We ran PBEsol on Ag2InSb (space group I4/mmm) (at 4 GPa) and found that its density is 9.441 g/cm³, its avg. NN distance rNN is 3.023 Å and its average distance from the Ag site to its 8 nearest neighbors is 3.023 Å. When a sheet of Br2Ni (-1% in-plane uniaxial strain perpendicular to the shortest lattice vector) is calculated with PBEsol, the ionisation energy is 5.70 eV. When Ba2InNbO6 (space group P4/mmm) is calculated with PET-OMAD-S (machine-learned potential), the arithmetic mean of the Voigt and Reuss shear moduli is 80.43 GPa, the E_Hill is 202.9 GPa, the C11 is 284.1 GPa, the C12 is 88.66 GPa, the C13 is 78.81 GPa and the C33 is 224.2 GPa. We ran PBEsol on O6TeW (space group P4cc) (remark: doubtful: the gap is so narrow that the bands may be inverted) and found that its effective mass of electrons is 0.31 m0. When ordered SrZr0.5Ti0.5O3 (space group Pmm2) is calculated with PBE, the computed band-gap energy is 2.52 eV. When Al3Sn (space group C2/m) is calculated with PBEsol (remark: without LO-TO splitting), the highest Γ-point phonon frequency is 308 cm-1. We ran LDA on Al2TaTi (space group P2/m) and found that its computed band-gap energy is 0.00 eV. When MnS4Sr2 (space group I4/mmm) (under biaxial strain of +1.2% in the (001) plane) is calculated with PBEsol, the net magnetic moment μ is 0.46 Bohr magnetons per atom.